{"compound": "NiBiTe", "space_group": "P3m1", "system": "In substituting for Bi, 1 in 9", "method": "MVS", "density of states within about 0.4 eV of the Fermi level [states/eV per atom]": 0.440}
{"compound": "Rh₂InSi", "space_group": "P4/mmm", "system": "neutral Si_In, supercell of 32 atoms", "method": "DFT (PBEsol)", "density of states within about 0.4 eV of the Fermi level [states/eV per atom]": 0.365}